Computed values

formula & symmetry & functional & volume-normalized absorption cross section of a small nanosphere in water (400–700 nm) [μm²/μm³] & volume-normalized absorption cross section of a small nanosphere in water (700–1350 nm) [μm²/μm³] \\
\hline
rhombohedral Mn2Se3 & No. 166 & r2SCAN+rVV10 & 24 & 9.2 \\